Computed values

PdNi4 (space group I4/mmm), (100) facet, 8.9 Å slab by HISS (remark: doubtful) => work function 4.26 eV